We ran r2SCAN+rVV10 on the etch step (*O)2SiF2 + FNO(g) → (*O)SiF3 + *ONO (FNO breaking the Si-O back bond; once the site has reacted with 1 HF) on amorphous SiO2 with 4.1 F per nm² (at the Si that starts bonded to F at 1.56, F at 1.57, O at 1.60 and O at 1.60 Å, whose 1.60 Å bond breaks, 1.45 nm² cell) (remark: one patch of a glass that a learned potential made; one site of one small amorphous model; the surface is metastable, as it has a lower form) and found that its length of the new Si-F bond in the product is 1.56 Å and its O-N distance in the product between the atoms that were meant to bond is 1.74 Å.

When the etch step (*Si)(*SiH)2SiCl + HF(g) → (*Si)(*SiH)SiClF + *SiH2 (HF breaking the Si-Si chain bond) on (110) surface of silicon with every outermost atom terminated by a single hydrogen atom (simulation cell of 1.25 nm²) is calculated with r2SCAN+rVV10, the length of the new Si-F bond in the product is 1.63 Å and the length of the new Si-H bond in the product is 1.51 Å.